Simulation summary

## a free-standing (010) film of 6 cation layers cut from polar orthorhombic (Pca21) Hf0.5Zr0.5O2, polar axis c, Hf and Zr in alternate planes, 2×1 cell, bare, doped with 1 La for Hf and 1 interstitial H per 53 Å² cell, dopants in the outermost cation layer
one-shot HSE06 on r2SCAN+rVV10 orbitals and geometries results
remark: not checked against measurements
E$_{sol}$ (from H$_2$O and hexagonal La$_2$O$_3$, releasing m-HfO$_2$): -2.032 eV per La